Simulation summary

Formula, Space group, System, Method, Density of states within about 0.2 eV of the Fermi level [states/eV per atom], Mean Fermi velocity [10⁵ m/s]
Nb2CO, R-3m, +2% uniaxial strain along [1-100], LDA, 0.307, 7.040